Computed values

1. 2H-aluminum nitride, V_Al–Y_Al center, charge -1, spin 1, about Cs symmetry, nucleus: N with 2 Al at 1.78 to 1.79 Å and 1 Y at 2.10 Å, 3.16 Å from the atom with the most spin: DD-PBE0 on HSE06 geometries ¹⁴N Fermi contact hyperfine constant 10.9 MHz, ¹⁴N anisotropic hyperfine constant b (A∥ = a + 2b) 5.30 MHz, net unpaired spin inside the atomic Voronoi polyhedron 0.234 electrons
2. wurtzite gallium(III) nitride, Ge_Ga–Fe_Ga center, charge +1, spin 5/2, about Cs symmetry, nucleus: N with 3 Ga at 1.94 to 1.95 Å and 1 Fe at 1.95 Å, 1.95 Å from the atom with the most spin, mean of 2 alike: HSE06 ¹⁴N Fermi contact hyperfine constant 4.83 MHz, ¹⁴N anisotropic hyperfine constant b (A∥ = a + 2b) 1.02 MHz, ¹⁴N quadrupole coupling constant e²qQ/h -0.77 MHz, asymmetry of the EFG tensor 0.17, net unpaired spin inside the atomic Voronoi polyhedron 0.173 electrons, integrated s spin density inside the atomic PAW sphere 0.009 electrons